Calculated properties

Formula  Symmetry  System  Theory  Result
PbS2  I4/mcm  interstitial Mg (Mg_i)  the study of a defect (r2SCAN, against HSE06's band edges)  defect formation energy at mid-gap under the most favorable growth conditions 2.73 eV; interstitial E_f at EF = Eg/2 (elemental chemical potential) -0.62 eV
AgZn3GaS5  P1  substitutional Bi on the S site (Bi_S)  the study of a defect (r2SCAN, against HSE06's band edges)  defect formation energy at mid-gap under the most favorable growth conditions 2.69 eV